At the rSCAN level, ZrHfGeSiO8 [P2] (2 + 2 superlattice) shows a computed E_gap of 4.7 eV.

According to r2SCAN, Th2N2BrCl [P4mm] (1 + 1 superlattice) has a volumetric mass density of 8.143 g/cm³, an avg. NN distance rNN of 2.661 Å, a unit-cell parameter a of 4.088 Å, a length of lattice vector c of 7.411 Å, an average distance between Br and its 18 nearest neighbours of 3.611 Å and an average distance between Cl and its 18 nearest neighbours of 3.559 Å.

At the r2SCAN level, In3NAs2 [Imm2] (remark: doubtful: it includes the strain energy of another functional's geometry) shows an enthalpy of formation of -0.2 eV/atom.

According to PBEsol, PbHfO3 [P4mm] has a hole conductivity effective mass (directional harmonic mean) of 0.550 m₀.

At the PBE+D3(BJ) level, Sn2TeSSe2 [Cm] (1 + 1 superlattice) shows an atomic volume of 26 Å³/atom.

According to MACE-MPA-0 (machine-learned potential), InBAl2Sb2As2 [Pmm2] has an enthalpy of formation of 0.0 eV/atom.

At the rev-vdW-DF2 level, a nanosheet of GaSb (two layers, turned 180°, Sb over Sb) shows a computed E_gap of 0.0 eV.

At the r2SCAN level, a nanosheet of MoTe2 (two layers, turned 180°, Te over Mo) shows an EA of 3.9 eV.

At the optB88-vdW level, Zr2S2SeTe [P3m1] (remark: doubtful) shows a density of states N(E) averaged over approximately EF ± 0.4 eV of 0.188 states/eV per atom.

According to PBE+D3(BJ), a sheet of HfSeTe (two layers, turned 180°, Te over Se) (remark: doubtful) has a WF of 4.8 eV.

At the PBE+D3(BJ) level, a sheet of PbI2 (two layers, parallel, I over a deeper I) shows an ionization potential (IP) of 6.2 eV.

At the r2SCAN level, MoWP2As2 [Cm] shows a unit-cell parameter a of 11.47 Å, a lattice parameter b of 3.230 Å, a length of lattice vector c of 5.163 Å, a volumetric mass density of 8.538 g/cm³, an avg. NN distance rNN of 2.354 Å and a conventional unit-cell parameter β of 90.60 deg.